Computed values

2×1-reconstructed Si(100) with NH₂ and H sharing each dimer and no alternation of the NH₂ side along the row, reaction N-H* + MoO2Cl2 → N-MoO2Cl* + HCl (first ligand exchange), A = 1.18 nm² per surface cell; transition-state theory on HSE06-D3(BJ)//r2SCAN+rVV10 (remark: r2SCAN+rVV10 missed its lab check on barriers; the products lie above the transition state); log10 of the rate coefficient in s⁻¹ for crossing the barrier out of the adsorbed state at 100 °C: 6.5; log10 of the rate coefficient in s⁻¹ for crossing the barrier out of the adsorbed state at 200 °C: 7.7; log10 of the rate coefficient in s⁻¹ for crossing the barrier out of the adsorbed state at 300 °C: 8.5; log10 of the rate coefficient in s⁻¹ for crossing the barrier out of the adsorbed state at 400 °C: 9.1
H/Si(110) surface, H-covered everywhere but the reaction site, reaction Br* + H* → HBr(g) (recombinative desorption) at two bonded surface atoms (Si-Br and Ge-H), A = 1.25 nm² per surface cell; transition-state theory on HSE06-D3(BJ)//r2SCAN+rVV10 with a CCSD(T) cluster correction (remark: r2SCAN+rVV10 missed its lab check on barriers; the products lie above the transition state); log10 of the rate coefficient for crossing the barrier, in s⁻¹, at 400 °C: -4.9; log10 of the rate coefficient for crossing the barrier, in s⁻¹, at 600 °C: -0.7; log10 of the rate coefficient for crossing the barrier, in s⁻¹, at 800 °C: 2.0; log10 of the rate coefficient for crossing the barrier, in s⁻¹, at 1000 °C: 3.8
SiO₂(101) surface (α-cristobalite) bearing 4.9 OH/nm² as single silanols, reaction O-H* + Ir(MeCp)(chd) → O-Ir(chd)* + MeCpH (first ligand exchange; chd = 1,3-cyclohexadiene), A = 1.63 nm² per surface cell; transition-state theory on rev-vdW-DF2//r2SCAN+rVV10 (remark: r2SCAN+rVV10 missed its lab check on barriers; the products lie above the transition state); log10 of the rate coefficient in s⁻¹ for crossing the barrier out of the adsorbed state at 100 °C: -5.7; log10 of the rate coefficient in s⁻¹ for crossing the barrier out of the adsorbed state at 200 °C: -1.9; log10 of the rate coefficient in s⁻¹ for crossing the barrier out of the adsorbed state at 300 °C: 0.5; log10 of the rate coefficient in s⁻¹ for crossing the barrier out of the adsorbed state at 400 °C: 2.3
Cl-covered Ru(0001) (6.0 Cl atoms per nm² on the terrace), etch step *RuCl + *Cl → RuCl2(g) (the Ru is an adatom, and takes Cl from the terrace), surface area of 1.01 nm² per cell; transition-state theory on rev-vdW-DF2//r2SCAN+rVV10 (remark: not checked against measurements; its electronic state is in doubt; the products lie above the transition state); log10 of the rate coefficient for barrier crossing in s⁻¹ at 25 °C: 9.8; log10 of the rate coefficient for barrier crossing in s⁻¹ at 250 °C: 11.1; log10 of the rate coefficient for barrier crossing in s⁻¹ at 600 °C: 11.8
NH₂/NH-terminated β-Si₃N₄(0001) (6.0 NH₂ nm⁻², 6.0 NH nm⁻²), reaction N-H* + SiH(NMe2)3 → N-SiH(NMe2)2* + HNMe2 (first ligand exchange), A = 1.50 nm² per surface cell; transition-state theory on ωB97M-V//r2SCAN+rVV10 with a CCSD(T) cluster correction (remark: r2SCAN+rVV10 missed its lab check on barriers); log10 of the rate coefficient in s⁻¹ for crossing the barrier out of the adsorbed state at 100 °C: -7.5; log10 of the rate coefficient in s⁻¹ for crossing the barrier out of the adsorbed state at 200 °C: -3.3; log10 of the rate coefficient in s⁻¹ for crossing the barrier out of the adsorbed state at 300 °C: -0.6; log10 of the rate coefficient in s⁻¹ for crossing the barrier out of the adsorbed state at 400 °C: 1.4
unrelaxed (coherent) Si₀.₇₅Ge₀.₂₅(001)-(2×1) layer with the in-plane lattice of Si, −1.0% strain, H-terminated surface, reaction SiCl2(g) + H* → SiHCl2* (insertion in a surface bond) at a surface Si atom, A = 2.36 nm² per surface cell; transition-state theory on r2SCAN+rVV10 (remark: not checked against measurements; one random arrangement of the alloy); log10 of the rate coefficient in s⁻¹ for crossing the barrier out of the adsorbed state at 800 °C: 9.6; log10 of the rate coefficient in s⁻¹ for crossing the barrier out of the adsorbed state at 1000 °C: 10.0
H-covered Al(111) (0.9 H atoms per nm² on the terrace), etch step *Al + *H → AlH(g) (the Al is an adatom, and takes H from the terrace), surface area of 1.10 nm² per cell; transition-state theory on RPBE//r2SCAN+rVV10 (remark: not checked against measurements; the products lie above the transition state; the saddle may be that of another motion); log10 of the rate coefficient for barrier crossing in s⁻¹ at 25 °C: 11.8
Si(001)-(2×1):H with one C atom in the nearest like top-layer position not directly bonded to the reaction site, which is itself not part of the H coverage, reaction Ge2H6(g) → GeH3* + GeH3* (dissociative adsorption) at the two atoms of one dimer (bare Si and bare Si), A = 2.36 nm² per surface cell; transition-state theory on r2SCAN+rVV10 (remark: this method missed its lab check on barriers; a lower path may exist); log10 of the rate coefficient in s⁻¹ for crossing the barrier out of the adsorbed state at 800 °C: 10.6; log10 of the rate coefficient in s⁻¹ for crossing the barrier out of the adsorbed state at 1000 °C: 10.9
bare GaN(101̄0) facet, reaction HfCl4 → HfCl3* + Cl* (dissociative adsorption), A = 0.99 nm² per surface cell; transition-state theory on RPBE//r2SCAN+rVV10 (remark: r2SCAN+rVV10 missed its lab check on barriers); log10 of the rate coefficient in s⁻¹ for crossing the barrier out of the adsorbed state at 100 °C: 11.8; log10 of the rate coefficient in s⁻¹ for crossing the barrier out of the adsorbed state at 200 °C: 12.1